DFT results

Task: estimate the transition-state theory on optB88-vdW//r2SCAN+rVV10 result for the reaction O-H* + RuCpEt(CO)2 → O-Ru(C5H5)(CO)2* + C2H6 (RuCpEt(CO)2 = dicarbonyl(cyclopentadienyl)(ethyl)ruthenium) on amorphous HfO2 with 6.7 OH per nm² (1.19 nm² cell, gas at 10 Pa) (remark: r2SCAN+rVV10 missed its lab check on sticking probabilities; one patch of a glass that a learned potential made; with estimated vibrations).
Answer: log10 of net reaction events per site per second at 150 °C, disregarding competing reactions -7.9, log10 of net reaction events per site per second at 250 °C, disregarding competing reactions -6.8, log10 of net reaction events per site per second at 350 °C, disregarding competing reactions -6.0 and log10 of net reaction events per site per second at 450 °C, disregarding competing reactions -5.4

Q: What does r2SCAN+rVV10//rev-vdW-DF2 give for CHCHCO adsorbed on Ru(0001) (remark: the same calculation in rev-vdW-DF2 missed its lab check)?
A: The E_form (ref. CH₄(g), H₂O(g), H₂(g)) is 2.94 eV.

Q: What does HISS give for a single H trapped at an O vacancy in amorphous In–Ga–O with an In:Ga cation ratio of 3:1 (mean over sites) (remark: a learned potential made the glass; not checked against measurements; in r2SCAN it would probably ionise first at some sites)?
A: The lowest single-hop barrier from metal-bound H to hydroxyl, charge state +1 is 1.45 eV and the ΔE‡ of the lowest-barrier H hop among metals, defect charge +1 is 1.64 eV.

Task: estimate the r2SCAN+rVV10 result for a freestanding (-111)-oriented monoclinic ZrO₂ (P21/c) thin film with a thickness of 5 cation layers (2×1 cell, bare) (remark: not checked against measurements).
Answer: effective CN in cation plane 1, numbered from the surface inward and averaged over both faces 5.8, effective CN in cation plane 2, numbered from the surface inward and averaged over both faces 6.8 and effective CN in cation plane 3, numbered from the surface inward and averaged over both faces 6.7

Task: estimate the TASK result for vacant O site near the boundary between non-crystalline SiO₂ and non-crystalline InGaZnO₄ (3.3 Å into the amorphous InGaZnO4 from interface 1, at a site bonded to 1 Ga + 1 In + 2 Zn) (remark: one site in one model; a metastable level in HSE06; the glass itself may hold the carrier; includes a wider rearrangement of the stack; the same calculation in HSE06 missed its lab check).
Answer: E(+1/0) − EV, with EV of amorphous InGaZnO₄ 1.76 eV

Task: estimate the ωB97M-V//ωB97X-D3(BJ) result for the gas-phase dissociation GeMeEt → GeMe + C2H5 (remark: not checked against measurements).
Answer: bond dissociation energy D_0 2.55 eV

Q: What does PBEsol on r2SCAN geometries give for Cu_i in amorphous TeO₂ (charge +2, Fermi level at mid-gap, mean over cells' lowest sites) (remark: not checked against measurements; a learned potential made the glass)?
A: The formation energy with μ_Cu = E(bulk Cu) is 0.85 eV and the solution energy relative to an isolated Cu atom is -3.22 eV.

Q: What does r²SCAN give for F-doped InGaZnO₄ (R3m, 2.78% of O sites substituted, 1.4×10²¹ cm⁻³) (crystal with Ga and Zn in separate layers, periodic array of neutral dopants, site beside 1 Ga and 3 Zn, at the undoped r2SCAN lattice, second-lowest competing form, moved to the site beside 1 Zn and 3 In, site symmetry m) (remark: not checked against measurements)?
A: The energy relative to the preferred form with site symmetry m is 0.15 eV, the average distance from F to its nearest neighbors is 2.277 Å, the min. NN distance of F is 2.102 Å, the maximum nearest-neighbour distance of F is 2.336 Å and the F offset from the regular lattice position is 0.08 Å.

Q: What does r²SCAN give for amorphous InGaZnO4 of low density (5.53 g/cm³) (remark: a learned potential made the glass; sensitive to soft modes)?
A: The ionic part of the static dielectric constant is 7.6.

Q: What does r2SCAN+rVV10//rev-vdW-DF2 give for the surface step NH₃* + F* → NH₂* + HF* on the Co/Si-terminated (100) face of CoSi (remark: the same calculation in rev-vdW-DF2 missed its lab check; the slab's lower magnetic state isn't used)?
A: The activation energy Ea (reference: reactants adsorbed separately) is 1.36 eV.

Task: estimate the B2GP-PLYP-D3(BJ)//ωB97X-D3(BJ) result for the gas-phase dissociative electron attachment e⁻ + Mg(NEt2)(OH) → Mg(NEt2)⁻ + OH (remark: not checked against measurements).
Answer: thermodynamic energy threshold E_thr at 0 K 3.74 eV

Q: What does HSE06 on r2SCAN geometries give for an In atom (bonded to 5 O and 1 H; to 6 O without the defect; 2.01 Å from the defect) at an O vacancy holding two H (charge 0; as two H on metals; the missing O was bonded to 1 In and 3 Ga; nearest metals Ga at 2.1 Å, Ga at 2.1 Å, In at 2.3 Å, Ga at 2.8 Å and In at 3.5 Å) in amorphous InGaO_x (In/Ga = 1/5) (remark: such values missed their lab check, which had only other elements; a learned potential made the glass)?
A: The quadrupole coupling constant C_Q of ¹¹⁵In is -148 MHz.